DFT results

| compound | symmetry | theory | IS (119Sn) [mm/s] |
|---|---|---|---|
| Ca2Sc2Sn2O | I4/mmm | r²SCAN+rVV10, calibrated | 1.79 |